{"formula": "clean Si0.5Ge0.5(100)-p(2×2) with buckled dimers", "case": "surface Ge atom (bonded to 3 Si, and to Si of the adsorbate; 0.5 Å below the adsorbate-free surface's top heavy atom) beside reacted SiHCl3 (split into Cl2HSi (on Ge) and Cl (on Si)), surface coverage 0.82 nm⁻²", "xc": "HSE06 ΔSCF on r2SCAN+rVV10 geometries", "remark": "its lab check passed, but had no case like this; one random arrangement of the alloy; a 3p hole stands in for the 3d one; other products may be lower", "Ge 3d5/2 BE (vs. E_vac of the adsorbate-free surface, one-point calibration to experiment) [eV]": 34.17, "ΔE_B(Ge 3d5/2) relative to the substrate line [eV]": 0.23}
{"formula": "bare Ge(100), with buckled dimers (p(2×2))", "case": "surface Ge atom (bonded to 3 Ge, and to Cl of the adsorbate; 0.5 Å below the adsorbate-free surface's top heavy atom; one of 2 alike) beside reacted Cl2 (split into 2 × Cl (on Ge)), coverage 0.78 per nm²", "xc": "PBEsol ΔSCF on r2SCAN+rVV10 geometries", "remark": "a 3p hole stands in for the 3d one; other products may be lower", "Ge 3d5/2 BE (vs. E_vac of the adsorbate-free surface, one-point calibration to experiment) [eV]": 34.22, "ΔE_B(Ge 3d5/2) relative to the substrate line [eV]": 0.40}